First-principles data

compound & space group & method & result \\
\hline
SrLaRu$_{2}$O$_{6}$ & Pmn2$_{1}$ & r²SCAN & La NQCC (absolute value) 48.7 MHz; maximum lanthanum nuclear quadrupole resonance (NQR) frequency 9.78 MHz; EFG tensor eigenvalue V$_{zz}$ for Ru -2.23 ×10²¹ V/m²; η of the EFG at Ru 0.97; Ru NQCC (absolute value) 24.8 MHz; maximum ruthenium nuclear quadrupole resonance (NQR) frequency 6.59 MHz \\
La$_{6}$As$_{2}$Se$_{3}$S & C2/m & r²SCAN+rVV10 & S NQCC (absolute value) 1.12 MHz; maximum sulfur nuclear quadrupole resonance (NQR) frequency 0.571 MHz \\
SrHfZr$_{2}$N$_{4}$ & R3m & r²SCAN & Hf NQCC (absolute value) 624 MHz; maximum hafnium nuclear quadrupole resonance (NQR) frequency 134 MHz \\
Ti2CuGa2 & P4/mbm & r²SCAN & Cu NQCC (absolute value) 10.2 MHz; maximum copper nuclear quadrupole resonance (NQR) frequency 5.09 MHz; EFG tensor eigenvalue V$_{zz}$ for Ga -5.51 ×10²¹ V/m²; η of the EFG at Ga 0.08; Ga NQCC (absolute value) 22.8 MHz; maximum gallium nuclear quadrupole resonance (NQR) frequency 11.4 MHz \\
Ti$_{4}$InBiN$_{2}$ & P$\bar{6}$m2 & r²SCAN & Bi NQCC (absolute value) 535 MHz; maximum bismuth nuclear quadrupole resonance (NQR) frequency 89.1 MHz; EFG tensor eigenvalue V$_{zz}$ for N -0.41 ×10²¹ V/m²; η of the EFG at N 0.00; N NQCC (absolute value) 0.201 MHz; maximum nitrogen nuclear quadrupole resonance (NQR) frequency 0.151 MHz \\
Ba2Zn3Al2 & C2/m & r²SCAN & Al NQCC (absolute value) 5.47 MHz; maximum aluminum nuclear quadrupole resonance (NQR) frequency 1.61 MHz \\
La2 Rb2 S6 U1 & No. 12 & r²SCAN+rVV10 & La NQCC (absolute value) 41.5 MHz; maximum lanthanum nuclear quadrupole resonance (NQR) frequency 8.90 MHz \\
Ba$_{6}$SrCa$_{2}$ & Fmmm & r²SCAN & Ca NQCC (absolute value) 0.101 MHz; maximum calcium nuclear quadrupole resonance (NQR) frequency 0.020 MHz \\
Dy3Mn3Ga2Si & P-62m & r²SCAN & Ga NQCC (absolute value) 12.3 MHz; maximum gallium nuclear quadrupole resonance (NQR) frequency 6.87 MHz; EFG tensor eigenvalue V$_{zz}$ for Si -0.81 ×10²¹ V/m²; η of the EFG at Si 0.34 \\
Ga$_{2}$GeSe$_{4}$ & Cccm & r²SCAN & Ge NQCC (absolute value) 9.36 MHz; maximum germanium nuclear quadrupole resonance (NQR) frequency 1.51 MHz \\
Ca$_{2}$Au$_{2}$In & Immm & r²SCAN & In NQCC (absolute value) 63.4 MHz; maximum indium nuclear quadrupole resonance (NQR) frequency 10.0 MHz \\
SrAu$_{3}$Zn & I4mm & r²SCAN & Zn NQCC (absolute value) 8.34 MHz; maximum zinc nuclear quadrupole resonance (NQR) frequency 2.50 MHz \\